DFT results

EtOH adsorbed on W(110), with half a layer of O in threefold hollows (2×1), associative (non-dissociative) adsorption at 0.88 nm⁻² by r2SCAN+rVV10 => shortest O_ads–W_surf bond distance 2.36 Å, largest C-O bond length change, adsorbed minus free molecule 0.046 Å, largest O-H bond length change, adsorbed minus free molecule 0.013 Å